First-principles data

Q: What does r2SCAN+rVV10 give for orthorhombic AuHI (space group Fmmm)?
A: The hole mass along the a-axis is 0.31 mₑ, the m*_h,∥c is 0.49 mₑ and the effective mass of holes in the b direction is 6.0 mₑ.

Q: What does r2SCAN meta-GGA give for hexagonal ThZn2 (space group P6/mmm)?
A: The perceptual lightness L* is 87, the CIE a* is -2, the CIELAB b* is 2 and the chroma C* is 2.